| compound | symmetry | case | functional | remark | result |
|---|---|---|---|---|---|
| Cr2Ag2SbS6 | C2/m | (010) surface, 16.1 Å film | HISS | - | theoretical band gap E_g 0.83 eV |
| orthorhombic IrV5 | Cmmm, orthorhombic | (010) facet, 18.7 Å slab | DFT (LDA) | doubtful: it includes the strain energy of another functional's geometry | γ_surf 3.66 J/m^2 |
| monoclinic Bi2AgSe3Cl | P21/m, monoclinic | (010) facet, 10.2 Å slab | HISS | - | theoretical minimum direct energy gap 1.994 eV |
| trigonal BiSnAu3In4 | P3m1, trigonal | Cd on the In site (Cd(In)) (site 2 of 4), on 1 of 16 sublattice sites | DFT-PBEsol | - | mean density of states in a window of roughly ±0.4 eV centred on E_F 0.368 states/eV per atom |